Simulation summary

formula, theory, remark, result
isolated Ag adatom on 2 ML of pseudomorphic Ag on Ru(0001), GGA-PBEsol, "not checked against measurements; the adatom is metastable, as it's lower once it enters or rearranges the surface; it may sink or react before it hops; the added element's arrangement is assumed", "surface migration energy by the hopping mechanism, easiest direction 0.010 eV"
lone Cu adatom on 1.5% biaxially compressed Ti(0001), RPBE, not checked against measurements, "surface migration energy by the hopping mechanism, easiest direction 0.020 eV"
single Mo adatom on the Al(111) surface alloy with 25 at.% Zn in the outermost layer, r2SCAN+rVV10 in VASP, "not checked against measurements; a lower route may have been missed; a lower site may have been missed; the adatom is metastable, as it's lower once it enters or rearranges the surface; it may sink or react before it hops; the adatom is partly embedded, or the surface buckles under it; functionals disagree on its spin; the added element's arrangement is assumed", "surface migration energy by the hopping mechanism, easiest direction 0.321 eV"
"Ru/Cu(2 ML)/Mo(110) (single adatom, pseudomorphic film)", GGA-PBEsol, "not checked against measurements; the adatom is metastable, as it's lower once it enters or rearranges the surface; it may sink or react before it hops; the adatom is partly embedded, or the surface buckles under it; probably depends on the cell's size; functionals disagree on its spin; the added element's arrangement is assumed", "surface migration energy by the hopping mechanism, easiest direction 0.409 eV"
single Zr adatom on monolayer h-BN, HSE06//r2SCAN+rVV10, the same calculation in r2SCAN+rVV10 missed its lab check on barriers, "surface migration energy by the hopping mechanism, easiest direction 0.225 eV"
a single Ti adatom on W(211), RPBE, the same calculation in r2SCAN+rVV10 missed its lab check on barriers, "surface migration energy by the hopping mechanism, easiest direction 0.527 eV; ΔE_hop, second easiest direction 2.281 eV; exchange diffusion barrier with a surface atom 2.048 eV"
single S atom adsorbed on Ta(110), GGA-PBEsol, the same calculation in r2SCAN+rVV10 missed its lab check on barriers, "surface migration energy by the hopping mechanism, easiest direction 0.712 eV"
a single Sb adatom on bare InP(110), r2SCAN+rVV10, this method missed its lab check on barriers; a lower route may have been missed, "surface migration energy by the hopping mechanism, easiest direction 0.435 eV"